r2SCAN molecular dynamics run on Si₀.₅Ge₀.₅(100)-(2×1) with one H on each dimer atom, then O added at 3.3 per nm², recoil ejection of SiO from the surface, outward-normal kick to the whole SiO group incl. shared ligands, 3 Si-Ge and 1 O-Si bonds to the surface, Si 3.54 Å below the highest atom, 1.22 nm² cell, 0 K, one trajectory, 14.81 eV recoil finished: surface-normal KE of SiO at 6.86 fs = 11.50 eV, surface-normal KE of SiO at 14.94 fs = 7.72 eV, surface-normal KE of SiO at 23.72 fs = 5.92 eV, surface-normal KE of SiO at 34.13 fs = 4.94 eV, surface-normal KE of SiO at 46.13 fs = 4.30 eV, surface-normal KE of SiO at 56.53 fs = 4.13 eV